When Na2ZrSe3 in C2/m is calculated with evGW0@r²SCAN, the calculated electronic band gap is 2.54 eV.

We ran r2SCAN on Cs2NaCdF6 in Fm-3m (+2.4% biaxial strain in the (001) plane) and found that its lowest zone-center optical phonon frequency (negative if imaginary) is 67.23 cm⁻¹.